| Formula | Symmetry | Case | Theory | Remark | Result |
|---|---|---|---|---|---|
| aqueous In-O scission with HCl as the etching species (In(OH)F(H2O)-OIn(OH)2(H2O) cluster for In2O3) | - | 3 additional explicit water molecules, 1 M preassociated etchant, incoming ligand binds to the metal first | ωB97M-V/SMD//B3LYP-D4 | this method missed its lab check; includes the metal's uptake of water; the metal may hold too few waters; forms with a further bridge, which can be much lower, were left out | reactant-complex free energy at 25 °C, referenced to the free reactants -111.1 kJ mol⁻¹; first transition-state free energy referenced to the reactants at infinite separation (indium–chlorine bond formation, 25 °C) -87.2 kJ mol⁻¹; ΔG of the intermediate vs. separated reactants (bond intact, new ligand other than H2O on the metal, 25 °C) -133.1 kJ mol⁻¹; Gibbs energy of the In–O cleavage transition state (TS2) at 25 °C measured from the reactants at infinite separation -93.3 kJ mol⁻¹; Gibbs free energy of the product complex relative to the separated reactants at 25 °C -103.1 kJ mol⁻¹ |
| amorphous mixed oxide of indium, gallium and zinc in the atomic proportions 2:1:2 | - | O atom (bonded to 2 In and 1 Zn at 1.97 to 2.09 Å), defect-free, melt-quenched sample 6 | HSE06 on r2SCAN geometries | such values missed their lab check; a learned potential made the glass | ¹⁷O quadrupole coupling C_Q (eQV_zz/h) 4.48 MHz |
| the gas-phase ion-pair formation e⁻ + SbMe2(OiPr) → SbMe2⁻ + OiPr⁺ (rearranged) + e⁻ | - | - | CCSD(T)//ωB97X-D3(BJ) | not checked against measurements | E_th (thermochemical, 0 K) 7.91 eV |
| substitutional S on Si sites at the (114)[1-10] symmetric tilt grain boundary of C11b-WSi2 | - | replacing Si at the most open boundary site, coverage of one solute atom per 0.82 nm² | r2SCAN | not checked against measurements | E_seg relative to a substitutional site in bulk WSi2 (negative if bound) -1.49 eV |
| a-In-Ga-O (cation ratio In:Ga = 1:5) | - | Ga atom (bonded to 5 O; 2.73 Å from the defect) at interstitial H (charge -1; as a hydroxyl; nearest metals Ga at 2.3 Å, Ga at 2.7 Å, Ga at 2.7 Å, Ga at 2.7 Å and In at 2.8 Å) | HSE06 on r2SCAN geometries | such values missed their lab check; a learned potential made the glass; metals trap two of the electrons, and in HSE06 such forms are almost never as stable as charge +1; includes a lasting rearrangement of the glass | C_Q(⁷¹Ga) -13.7 MHz |
| the reaction Ir(CH3C(O)CHC(CH2)O)(acac)2* → Ir(acac)2* + CH3C(O)CHC(CH2)O* on Ir(100) | - | acac: acetylacetonate | r2SCAN+rVV10//rev-vdW-DF2 | this method puts whole depositions too far uphill | ΔE of reaction with adsorbates at infinite separation -1.28 eV |
| CH3C overlayer on Al-terminated D023-ZrAl3(110) | - | A = 1.47 nm² | RPBE//rev-vdW-DF2 | not checked against measurements; the surface itself rearranges | mean formation energy per adsorbate at 8.2 per nm², against CH4(g) and H2(g) 3.18 eV; mean formation energy per adsorbate at 8.8 per nm², against CH4(g) and H2(g) 3.27 eV; mean formation energy per adsorbate at 9.5 per nm², against CH4(g) and H2(g) 3.37 eV; mean formation energy per adsorbate at 10.2 per nm², against CH4(g) and H2(g) 3.49 eV |
| reaction Al(Me-amd)I* → AlI* + Me-amd* on Al/Cu-terminated θ-CuAl2(101) | - | Me-amd: N,N'-dimethylacetamidinate | RPBE//rev-vdW-DF2 | this method puts whole depositions too far uphill | ΔE of reaction with adsorbates at infinite separation 0.09 eV |
| Ga dangling bond (backed by two As and one O) with Ge in place of the Ga near the interface of Al2O3 on cation-terminated In0.5Ga0.5As(001) | - | 0.3 Å inside In0.5Ga0.5As from interface 2, where its bottom cation-terminated (001) surface meets Al2O3 | HISS | one site in one model; shallow levels aren't counted; the defect moves or rebonds away from this site | equilibrium trap charge state with the Fermi level at E_v of In0.5Ga0.5As 2 e; charge state with the lowest formation energy for E_F at the CBM of In0.5Ga0.5As 0.00 e |
| RuAl(110) with 1.0 F per nm² on its terrace | - | etch step *Ru + *F → RuF(g) (the Ru is an adatom, and takes F from the terrace), cell area 1.00 nm² | r2SCAN+rVV10 | r2SCAN+rVV10's magnetism here may be an artefact | ZPE correction to E_a -0.01 eV |
| gas-phase dissociative ionization e⁻ + HfCp(OMe) → HfCp⁺ + OCH3 + 2 e⁻ | - | - | CCSD(T)//ωB97X-D3(BJ) | not checked against measurements; a ground state's spin is unsure | E_th (thermochemical, 0 K) 11.41 eV |
| polar orthorhombic (Pca21) Hf0.5Zr0.5O2 with Sc on 6.25% of the cation sites and H on 3.12% of the anion sites | - | σ = 0, Hf15Zr15Sc2O62H2 SQS (one configuration), homogeneous P reversal through Pbcm, O anions traversing the metal planes | LDA | not checked against measurements | energy barrier for polarization reversal 140.7 meV per formula unit; energy of the polarization-reversed state with respect to the starting state, for a fixed dopant arrangement 1.0 meV per formula unit; spontaneous polarisation along c, taken as half the switched charge 65.8 μC/cm2 |
| hafnon (hafnium orthosilicate) | - | pair made of lanthanum replacing hafnium and yttrium replacing hafnium (LaHf–YHf), most stable geometry for each charge state | DD-r2SCAN | the supercell may bias an open shell's anisotropy; not checked against measurements | dΔE_f/dε for (001) in-plane biaxial strain (positive in tension), q = +1, ε_F = 0 at the VBM -523 meV/%; minimum ∂E_form/∂ε over orientations, uniaxial tension along [100] with lateral relaxation, charge state +1, Fermi level at E_v -253 meV/%; max ∂E_form/∂ε for [100] uniaxial stress, tension positive, maximum taken over orientations, charge state q = +1, ε_F = VBM -243 meV/% |
| near-interface O vacancy in SiO2/4H-SiC(1-100) | - | 2-coordinated site (all Si) in amorphous SiO2, 4.4 Å away from interface 1 | HISS | one site in one model; the same calculation in HSE06 missed its lab check | effective Hubbard correlation energy U of the defect at charge +1 -1.12 eV |
| bixbyite In2O3 | Ia-3 | Ga on In's site next to Ga on In's site, in its lowest form at each charge | HSE06 | not checked against measurements | Ω_rel for q = +1 with E_F at the valence-band maximum -13.6 Å³; relaxation volume for q = +1, E_F at the CBM -7.6 Å³ |
| a-Ga-Zn-O (cation ratio Ga:Zn = 5:1) | - | H atom (neighbours Ga at 1.52 Å (which has 3 O); nearest O at 2.62 and 2.70 Å) at an O vacancy holding one H (charge 0; as H on metal; the missing O was bonded to 3 Ga; nearest metals Ga at 1.5 Å, Ga at 2.9 Å, Ga at 3.1 Å, Ga at 3.2 Å and Ga at 3.3 Å) | HSE06 on r2SCAN geometries | not checked against measurements; a learned potential made the glass; this form is never the stable one in HSE06 | ¹H isotropic hyperfine coupling constant 1.0 MHz; ¹H hyperfine interaction along the principal axis of weakest coupling -0.2 MHz; A_mid(¹H) (hyperfine principal value of intermediate magnitude) 0.5 MHz; largest-magnitude principal value of the ¹H hyperfine tensor 2.9 MHz |
| P-4m2 Si3Ge with 7.5×10²⁰ O atoms/cm³ occupying 6.25% of the Ge positions | - | ordered alloy, periodic array of neutral dopants, at the undoped r2SCAN lattice, site symmetry mm2, no spin-orbit coupling | LAK on r2SCAN geometries | not checked against measurements | cell volume times rms matrix element of the dopant potential between conduction states separated by 0.57 Å⁻¹ and lying 0.21 eV from the band edge 8 eV Å³ |
| amorphous-phase Ga2O3 | - | reaction Ga-O + H2 → Ga-H + H-O of one molecule with one Ga-O bond, state: before adding the molecule, site: one bond picked for low E_TS, r = 1.79 Å, attacked Ga coordination: 4 O, leaving O coordination: 2 Ga at 103° to the bond | r2SCAN+rVV10 | a learned potential made the glass | net Bader charge of the gallium atom under attack 1.90 e; net Bader charge on the departing O -1.23 e |
| a-In-Ga-O (cation ratio In:Ga = 3:1) | - | O atom (of a hydroxyl; neighbours Ga at 1.94 Å (which has 4 O), In at 2.29 Å (5 O), In at 2.35 Å (6 O); H at 0.978 Å; 0.98 Å from the defect) at interstitial H (charge +1; as a hydroxyl; nearest metals Ga at 2.4 Å, In at 2.6 Å, In at 2.7 Å, In at 3.4 Å and In at 3.6 Å), spectrum broadened by 1 eV, photon energies calibrated using the experimental ZnO peak | r2SCAN with a full core hole | such values missed their lab check; a learned potential made the glass | O K-edge onset energy (σ = 0.25 Mb) 534.31 eV; centroid energy of the O K-edge absorption spectrum between 528 and 548 eV 539.24 eV; O K-edge XANES peak energy (peak 1 of 3) 536.3 eV; energy position of oxygen K-edge XANES peak 2 of 3 540.4 eV; O K-edge absorption peak energy (3rd of 3 peaks) 543.5 eV |
| amorphous mixed oxide of indium, gallium and zinc in the atomic proportions 10:1:1 | - | In atom (bonded to 6 O; 2.90 Å from the defect) at interstitial H (charge +1; as a hydroxyl; nearest metals Ga at 2.4 Å, In at 2.6 Å, In at 2.8 Å, In at 2.9 Å and Zn at 3.2 Å) | HSE06 on r2SCAN geometries | such values missed their lab check, which had only other elements; a learned potential made the glass; includes a lasting rearrangement of the glass | ¹¹⁵In quadrupolar coupling constant C_Q 201 MHz |
| carborundum (SiC) | F-43m | P_C at the C core of the 90° Shockley partial dislocation, Burgers vector 1/6⟨112⟩, line along ⟨110⟩, glide plane (111), core structure: glide set, with the double-period reconstruction, one defect per 12.3 Å of line | HSE06 on r2SCAN geometries | the same calculation in r2SCAN missed its lab check in Si | dislocation binding energy of the defect with charge +1, positive if attractive 1.79 eV |
| Ti substituting for Ni at the (011) twin boundary in MnP-type NiSi | - | 1.51 solute atoms per nm² | RPBE | not checked against measurements | segregation energy at the most favorable site relative to the corresponding bulk NiSi site, negative if segregating -0.30 eV |
| the reaction CH3CH2I* → CH3CHI* + H* on Ru(0001) precovered with 1.3 cod per nm² | - | 1.59 nm² cell, cod: 1,5-cyclooctadiene | RPBE//rev-vdW-DF2 | a lower path, on which other bonds change too, may exist; a reactant or product has no intact minimum; the clean surface's cell may differ in width; the clean surface's value is doubtful; further bonds break past the saddle | change in transition-state energy from the clean surface, with both energies relative to the gas 0.81 eV |
| a-SiO2 surface at a coverage of 4.1 OH/nm² | - | band of the Si-O stretch of O bonded to Hf and Si (mixed with the symmetric Hf-O stretch of O bonded to Hf and Si; motion of the slab's own bonds; the higher in wavenumber of 2 such; one mode per cell) at the reacting site before the step (O)2HfCl2* + H2O → (O)2HfCl(OH)* + HCl (earlier: HfCl4 binds at O-H and loses Cl as HCl, then the grafted group loses Cl as HCl to another O-H), simulation cell of 1.5 nm² | rev-vdW-DF2 | one small patch, and a learned potential made the glass | avg. bond length (stretching bonds) 1.609 Å |
| a-In-Ga-O (cation ratio In:Ga = 1:1) | - | In atom (neighbours O at 2.06, 2.10 and 2.10 Å; H at 1.68 Å; nearest metal Ga at 3.39 Å; 1.68 Å from the defect) at interstitial H (charge -1; as H on metal; nearest metals In at 1.7 Å, Ga at 2.7 Å, In at 2.8 Å, Ga at 2.8 Å and Ga at 3.4 Å) | HSE06 on r2SCAN geometries | such values missed their lab check, which had only other elements; a learned potential made the glass; usually not the lowest form at this charge | ¹¹⁵In quadrupolar coupling constant C_Q -467 MHz; asymmetry parameter of the nuclear quadrupole interaction 0.19 |
| sinoite (disilicon dinitride oxide) | - | pair made of carbon replacing nitrogen and a nitrogen-on-oxygen antisite (CN–NO), most stable geometry for each charge state | DD-r2SCAN | the supercell may bias an open shell's anisotropy; not checked against measurements | lowest principal elastic dipole moment at charge +1 and E_F = E_v (positive sign: defect expands the lattice) -21.4 eV; middle eigenvalue of the elastic dipole tensor, charge state +1, E_F at the valence band maximum (positive for lattice expansion) -0.7 eV; elastic dipole tensor, max. principal value (q = +1, E_F at VBM, > 0 for expansion) 10.0 eV |
| SiH4* → SiH3* + H* on Cl-precovered, Si-terminated NbSi2(10-12) (9.1 Cl/nm²) | - | A = 1.53 nm² | rev-vdW-DF2 | this method missed its lab check on clean surfaces' barriers; the layer has a lower arrangement that the search missed; the surface itself rearranges; the layer rearranges into a higher form than its reference, and a lower one may exist; the search may have missed a lower arrangement of the layer; may include a further rebuilding of the surface; the barrier may be far too high, as the top wasn't joined to the reactant; any barrier to entering the layer is left out; no saddle, as the path falls straight to the products | maximum energy along the proposed reaction path, relative to the gas-phase reactant 0.17 eV |
| the aqueous cleavage of the Ge-Ge bond of Ge(GeH3)(OH)2-GeH3 (a cluster model of germanium) by water | - | 4 further explicit waters, in pure water, associative path | PBE0-D3(BJ)/SMD//B3LYP-D4 | this method missed its lab check | reactant-complex free energy at 25 °C, referenced to the free reactants 9.7 kJ mol⁻¹; G_rel of the 1st intermediate (adduct, T = 25 °C, referenced to separated reactants) 90.8 kJ mol⁻¹; free energy of intermediate 2, with the bond cleaved and a new group on the centre, relative to the isolated reactants at 25 °C 127.1 kJ mol⁻¹; Gibbs free energy of the product complex relative to the separated reactants at 25 °C 18.8 kJ mol⁻¹ |
| Co interstitial in a-SnO2 | - | ground-state site in each structural model, averaged over models | r2SCAN | not checked against measurements; a learned potential made the glass | ε(3+/2+) − E_v 0.51 eV |
| amorphous mixed oxide of indium, gallium and zinc in the atomic proportions 1:3:6 | - | O atom (bonded to 1 In and 3 Zn; 3.11 Å from the defect) at an O vacancy holding one H (charge +1; as H on metal; the missing O was bonded to 4 Zn; nearest metals Zn at 1.8 Å, Zn at 2.1 Å, Zn at 2.7 Å, Zn at 2.8 Å and Ga at 3.5 Å) | r2SCAN | such values missed their lab check; a learned potential made the glass; the sign means little, as η is near 1 | ¹⁷O quadrupole coupling C_Q (eQV_zz/h) 1.51 MHz; asymmetry parameter of the nuclear quadrupole interaction 0.99 |
| aqueous Si-O scission with HF as the etching species (Si(OH)3-OSi(OH)2F cluster for SiO2) | - | 3 additional explicit water molecules, 1 M etchant, associative mechanism | r2SCAN-D4/SMD//B3LYP-D4 | this method missed its lab check | reactant-complex free energy at 25 °C, referenced to the free reactants 2.8 kJ mol⁻¹; Gibbs free energy of the first transition state (Si-F bond formation and 2 H transfers) relative to the separated reactants at 25 °C 38.1 kJ mol⁻¹; G_rel of the 1st intermediate (adduct, T = 25 °C, referenced to separated reactants) 23.7 kJ mol⁻¹; Gibbs energy ΔG of transition state 2 (transfer of hydrogen) relative to the infinitely separated reactants at 25 °C 25.8 kJ mol⁻¹; Gibbs free energy of the second intermediate (adduct) relative to the separated reactants at 25 °C 26.3 kJ mol⁻¹; Gibbs free energy of TS3 (Si-O bond cleavage) relative to the separated reactants at 25 °C 32.1 kJ mol⁻¹ |
| [Hg(C2H3O2)(H2O)3]⁺(aq) + C2H3O2⁻(aq) ⇌ [Hg(C2H3O2)2(H2O)2](aq) + H2O | - | ligand, in any protonation state: acetate | ωB97M-V/C-PCM//B3LYP-D4 with no outer waters | the same calculation in ωB97M-V/SMD missed its lab check | lg K for complex formation at 25 °C 16.5 |